[r²SCAN+rVV10] single tin atom on the (100) face of tantalum: d_min(adatom–Ta) at the lowest-energy adsorption site = 2.86 Å, perpendicular height over the clean surface's highest atom, in the most favorable site = 1.66 Å, q_Bader at the most stable adsorption site = -0.84 e, adatom local spin magnetic moment, magnitude, by Hirshfeld analysis at the energetically most favorable site = 0.00 μB